Simulation summary

r²SCAN run on amorphous InGaZnO4 with a low mass density of 5.53 g cm⁻³, O atom (bonded to 3 Ga at 1.86 to 1.89 Å), no defects, quench #6 (remark: such values missed their lab check; a learned potential made the glass) finished: ¹⁷O quadrupolar coupling constant C_Q = 5.54 MHz, ηQ = 0.24